Simulation summary

Cs2AuH5 (I4mm, No. 107), Rb_Cs, on 1 of 8 sublattice sites; TASK; calculated occupied-unoccupied gap 2.583 eV
CaCuO2 (P4/mmm); MS-PBEl; density of electronic states g(E) within roughly 0.4 eV on either side of the Fermi level 0.173 states/eV per atom
SrPdAg4 (F-43m, No. 216), neutral V_Sr, 24-atom simulation cell, with respect to the elemental phases; MACE-MPA-0 (machine-learned potential); formation enthalpy 3.04 eV
zirconia (P4_2/nmc, No. 137), Re_Zr, on 1 of 16 sublattice sites; HSE06; energy of substitution 8.27 eV